DFT results

Task: estimate the r2SCAN result for a neutral C-site vacancy in CGe2Si [Pmn21] (32-atom cell, from the pure elements) (remark: doubtful: it includes the strain energy of another functional's geometry).
Answer: formation energy 2.15 eV

Q: What does r2SCAN give for a neutral S antisite on the Zn site (site 5 of 5) in SZn [Cm] (30-atom cell, Zn-rich)?
A: The formation energy is 6.37 eV.

Q: What does RPBE give for a neutral Ag-site vacancy (site 2 of 2) in Ag4CdO4Sr [C2] (30-atom cell, from the pure elements) (remark: doubtful: it includes the strain energy of another functional's geometry)?
A: The formation energy is 0.54 eV.

Task: estimate the PBE+D3(BJ) result for a neutral Mo interstitial in MoSSe [P-3m1] (24-atom cell, from the pure elements) (remark: doubtful: the cell isn't fully relaxed).
Answer: formation energy 1.59 eV

Task: estimate the PET-OMat-S (machine-learned potential) result for a neutral Al antisite on the Ag site in AgAl2NiRu [I4mm] (25-atom cell, from the pure elements).
Answer: formation energy -1.76 eV

Q: What does MS2 give for a neutral Nb antisite on the Ti site in C3NbTaTi [P3m1] (24-atom cell, from the pure elements) (remark: doubtful: it includes the strain energy of another functional's geometry)?
A: The formation energy is 0.94 eV.

Task: estimate the r2SCAN result for a neutral Pd antisite on the Mg site in CsCl-type MgPd [Pm-3m] (32-atom cell, Mg-rich).
Answer: formation energy 2.30 eV

Q: What does MACE-MPA-0 (machine-learned potential) give for a neutral Cu interstitial in Zr5CuSn3 [P63/mcm] (36-atom cell, from the pure elements)?
A: The formation energy is 2.33 eV.

Task: estimate the PET-OMat-S (machine-learned potential) result for a neutral B interstitial in B2 AlIr [Pm-3m] (32-atom cell, Al-rich).
Answer: formation energy 4.09 eV

Q: What does MACE-MPA-0 (machine-learned potential) give for a neutral Se antisite on the S site in Be3CdSSe3 [R3m] (32-atom cell, from the pure elements)?
A: The formation energy is 0.37 eV.

Task: estimate the PBEsol result for a neutral Si-site vacancy (site 4 of 10) in GeSi5 [Cm] (36-atom cell, Ge-rich).
Answer: formation energy 3.34 eV

Q: What does LDA give for a neutral Sc-site vacancy in B8Sc3Y [P6/mmm] (24-atom cell, from the pure elements) (remark: doubtful: it includes the strain energy of another functional's geometry)?
A: The formation energy is 5.75 eV.